At the harmonic transition-state theory on r2SCAN+rVV10//rev-vdW-DF2 level, the reaction Mo(CH2CHCH2)Cp(CO)2* → Mo(CH2CHCH2)Cp(CO)* + CO* on Mo(110) precovered with 9.1 CO per nm² (cell cross-section 1.75 nm^2) (remark: the same calculation in rev-vdW-DF2 missed its lab check on clean surfaces' barriers; any barrier to entering the layer is left out; may be too fast, as any rise to the separated fragments isn't counted) shows a log10 of the reaction probability per collision from the gas (300 °C, if the layer doesn't block it) of 0.0.
According to DFT-r2SCAN, a Zn atom (neighbours O at 1.98, 1.99, 1.99 and 2.08 Å; H at 1.83 Å; nearest metal Zn at 2.91 Å; 1.83 Å from the defect) at interstitial H (charge -1; as H on metal; nearest metals Zn at 1.8 Å, In at 1.9 Å, In at 2.3 Å, Zn at 2.8 Å and Zn at 3.2 Å) in indium zinc oxide (amorphous, 1 In per 2 Zn) (remark: not checked against measurements; a learned potential made the glass; usually not the lowest form at this charge; includes a lasting rearrangement of the glass; without the cell's charged background, about 0.2 eV higher per unit of positive charge; with the core hole its sign may differ) has an initial-state Zn 1s binding-energy shift (relative to its element's mean in the defect-free film) of 0.03 eV and an initial-state Zn 1s binding-energy shift (relative to the same atom without the defect) of -0.04 eV.
At the r2SCAN+rVV10 level, initially clean NiSi(010) (Pnma setting, b the shortest axis) after adsorption of 21.3 F/nm² (1.13 nm^2 surface supercell) (remark: a rebuilt layer, which a real surface needn't reach; the starting surface has a lower form) shows a number of broken back bonds in the cell of 36.
According to LAK on r2SCAN geometries, an In atom (bonded to 5 O and 1 H; to 6 O without the defect; 1.87 Å from the defect) at interstitial H (charge -1; as H on metal; nearest metals Zn at 1.6 Å, In at 1.9 Å, Ga at 2.5 Å, Ga at 3.0 Å and Ga at 3.4 Å) in amorphous In-Ga-Zn-O (In:Ga:Zn = 1:1:2) (remark: such values missed their lab check, which had only other elements; a learned potential made the glass; usually not the lowest form at this charge; includes a lasting rearrangement of the glass) has a quadrupole coupling C_Q of ¹¹⁵In of -190 MHz.
At the RPBE//r2SCAN+rVV10 level, the reaction Hf(NMe3)* + 4 F* → Hf vacancy + HfF4(NMe3)(g) at a top Hf atom (originally bonded to 6 F; already out on the surface, 6.3 Å from its lattice site) on fluorine-terminated m-HfO2(-111) with a F surface density of 18.3 nm⁻² (on a reconstructed surface, cell area 1.31 nm²) (remark: not checked against measurements; the surface has many rebuilt forms, and lower ones may exist; the surface is metastable, as it has a lower form) shows a desorption energy of the etch product of 0.60 eV.
At the ωB97M-V/SMD//B3LYP-D4 level, the aqueous cleavage of the Si-Cl bond of Si(SiH3)3-Cl (a cluster model of silicon after a halogen's etch) by HF2⁻ (3 further explicit waters, etchant at 1 mol/L, associative path) (remark: this method missed its lab check) shows a Gibbs energy barrier at 25 °C (largest rise from the reactants or any minimum reached first) of 18.1 kJ/mol, a log10 of the Eyring rate per bond in s⁻¹ (25 °C, 1 mol/L of etchant) of 9.6 and a log10 of the second-order Eyring rate constant per bond in L mol⁻¹ s⁻¹ (25 °C, dilute limit) of 9.6.
According to ωB97M-V without VV10//ωB97X-D3(BJ), gaseous RhCp(NCMe) (name: (acetonitrile)(cyclopentadienyl)rhodium) has a dipole moment of 2.72 D.
According to HSE06-D3(BJ)//r2SCAN+rVV10 with a ωB97M-V cluster correction, the etch step (*O)2SiF2 + HCl(g) + NH3(g) → (*O)SiClF2 + *OH + NH3(g) (HCl breaking the Si-O back bond, with NH3 as the proton's relay; once the site has reacted with 1 HF) on (101)-oriented α-cristobalite SiO2 with 4.9 single surface silanol groups per square nanometer (supercell cross-section 1.63 nm²) (remark: r2SCAN+rVV10 missed its lab check on barriers; a better way to the gas may need less; a higher saddle may lie on the way; a proton is already shared or passed in the adsorbed state; the saddle covers only a later part of the step) has an overall barrier (largest rise from any state to a later one, desorption included) of 2.05 eV.
At the ωB97M-V/C-PCM//B3LYP-D4 level, the aqueous oxidation of the Si-Sb bond of SiH2(OH)-SbH2 (a cluster model of antimony-doped silicon) by H2O2 with F⁻ (1 mol dm⁻³ preassociated etchant, 3 further water molecules treated explicitly, oxidation in more than one elementary step) (remark: this method missed its lab check; the change with temperature is unreliable) shows a log10 of the Eyring rate per bond in s⁻¹ (80 °C, 1 mol/L of preassociated etchant) of 2.9.
According to r2SCAN+rVV10, the reaction S (adatom) + Si (top layer) → S (top layer) + Si (adatom) (an adatom's exchange into the top layer) on clean (2×1)-reconstructed Si0.5Ge0.5(001) under −2.0% epitaxial strain, matched to Si (periodic surface cell, 2.36 nm²) (remark: not checked against measurements; one random arrangement of the alloy) has a reaction energy of 0.50 eV.
At the DFT-PBEsol level, polar orthorhombic (Pca21) HfO2 with Ce on 12.5% of the cation sites ((001) film at 0% biaxial strain, one quasi-random Hf28Ce4O64 cell, uniform polarization reversal with oxygen crossing the cation planes, through Pbcm) (remark: the same calculation in r2SCAN+rVV10 missed its lab check; real films switch at far lower fields) shows an intrinsic coercive field from the path's steepest slope (forward) of 16.7 MV/cm and an intrinsic coercive field from the path's steepest slope (backward) of 16.7 MV/cm.
At the r2SCAN+rVV10//rev-vdW-DF2 level, Rh(EtCp)(chd) adsorbed on Rh(211) precovered with 7.3 CO per nm² (1.78 nm² cell, chd: 1,3-cyclohexadiene) (remark: the same calculation in rev-vdW-DF2 missed its lab check on clean surfaces; the slab's lower magnetic state isn't used) shows an adsorption energy (negative if bound) of -3.23 eV.
At the PBEsol on rescaled r2SCAN geometries level, Cl trapped at a vacancy in Hf in P63/mmc (Cl next to 5 Hf, including the vacancy's formation, Cl taken from HCl with release of H2) (remark: not checked against measurements) shows a solution energy (without zero-point energy) of 1.49 eV and a solution energy (with zero-point energy from r2SCAN) of 1.49 eV.
At the DD-PBE0 on HSE06 geometries level, the (Sc_Hf + Ti_Hf) complex in HfO2 in #29 (charge 0, spin 1/2, about C1 symmetry, nucleus: Hf with 7 O at 2.03 to 2.26 Å, 4.65 Å from the atom with the most spin) (remark: a lower, rearranged state exists; the electron may be partly the host's own) shows a net spin on the atom (in its Voronoi cell) of 0.001 electrons.
At the r2SCAN on r2SCAN+rVV10 geometries level, reacted AlMe2Cl (split into C2H6Al (on F, O and Zn) and Cl (on Zn)) on fluorinated wurtzite ZnO(10-10) (F coverage 11.9 nm⁻²) (areal coverage of 0.75 per square nanometer) (remark: the surface is metastable, as it has a lower form; other products may be lower) shows a shift of the vacuum level by the adsorbate (relative to the adsorbate-free surface) of -0.14 eV.
According to DFT-r2SCAN, an excess Zn atom in non-crystalline MgSiO3 (E_F at midgap) (remark: not checked against measurements; a learned potential made the glass) has a most stable charge state of 2 e.